DFT results

bare Mo(110) slab, Cl atom (in Cl3Si; bonded to Si) of the adsorbed product of the step SiCl4 → SiCl3* + Cl*, at a coverage of 0.89/nm² / r2SCAN on r2SCAN+rVV10 geometries (remark: the product may have lower forms) / ground-state Bader charge of Cl: -0.74 e
free-standing monolayer 2H-WSe2 / HSE06 hybrid DFT (remark: such values missed their lab check) / VBM relative to the vacuum level: -5.47 eV
Ru(10-15) with adsorbed CHCHCCO / r2SCAN+rVV10//rev-vdW-DF2 (remark: the same calculation in rev-vdW-DF2 missed its lab check) / energy of formation from CH₄(g), H₂O(g) and H₂(g): 4.08 eV
the aqueous equilibrium [TeO(OH)5]⁻ + H2O2 ⇌ [TeO(HO2)(OH)4]⁻ + H2O, ligand, in any protonation state: peroxide / ωB97M-V/SMD//B3LYP-D4 with no outer waters (remark: not checked against measurements, and ωB97M-V/SMD's mean absolute error on binding constants is 8.1 log units) / log K at 25 °C: -0.6 / standard Gibbs free energy of reaction at 25 °C: 3.4 kJ/mol
surface decomposition of SiFI₃* to SiI₃* + F* on the Si termination of TiSi₂(111) in the C54 phase / RPBE//rev-vdW-DF2 (remark: the path may rise further; only an estimate, as no saddle converged; further bonds break past the saddle) / TS energy vs. gas-phase reactant: 0.79 eV
GaN (gallium mononitride), Co substituting for Ga (Co_Ga), μ_tot(q = 0) = 4 μB, μ_tot(q = -1) = 3 μB / DD-r2SCAN (remark: such values missed their lab check) / emission FWHM at 0 K for electron capture in charge state 0: 0.45 eV / free-to-bound emission linewidth at 0 K (hole capture in charge state -1): 0.45 eV
gas-phase reaction WMe6 + NH3 → WMe5(NH2) + CH4 / transition-state theory on CCSD(T)//PBE0-D3(BJ) (remark: not checked against measurements; the barrier from the reactants' complex may be much higher) / log10 of the pseudo-first-order rate coefficient (s⁻¹) at 200 °C under 100 Pa of the co-reactant: -5.4 / log10 of the pseudo-first-order rate coefficient (s⁻¹) at 300 °C under 100 Pa of the co-reactant: -4.1 / log10 of the pseudo-first-order rate coefficient (s⁻¹) at 400 °C under 100 Pa of the co-reactant: -3.2
2H-molybdenum(IV) sulfide (space group P6₃/mmc, no. 194), Ni substituting for Mo (Ni_Mo) / G0W0 from r2SCAN + r2SCAN+rVV10 relaxation energies (remark: less sure for a partly filled d or f shell; a charge may not be stable; a lower state may be missing; not converged with the cell's size; not checked against measurements) / transition level ε(-/2-) measured from the VBM: 1.28 eV